## BaMgGe (space group P4/nmm, No. 129)
LAK results
DOS near E_F (about ±0.2 eV): 0.080 states/eV per atom

## HfSnPt3Se10 (space group P3m1, No. 156), P = 1.5 GPa
r²SCAN+D3(BJ) results
remark: without LO-TO splitting
highest Γ-point phonon frequency: 267 cm-1